vdW-DF gives Hf2Ba3S7 in No. 139 (remark: doubtful: it includes the strain energy of another functional's geometry) an energy of formation of -2.28 eV/atom.

vdW-DF2 gives AgCu2 in No. 12 (remark: doubtful: it includes the strain energy of another functional's geometry) an energy of formation of 0.16 eV/atom.